Computed values

the dissociation step *CHCHC → *C₂H₂ + *C on the Al-terminated (100) facet of NiAl was studied in rev-vdW-DF2 (remark: this method missed its lab check), where its activation barrier from the adsorbed reactant equals 0.97 eV.

the reaction Rh(CH2CHCH2)* → Rh* + CH2CHCH2* on Rh(100) was studied in r2SCAN+rVV10//rev-vdW-DF2 (remark: the same calculation in rev-vdW-DF2 missed its lab check; an earlier saddle may be higher), where its activation barrier from the adsorbed reactant equals 0.18 eV.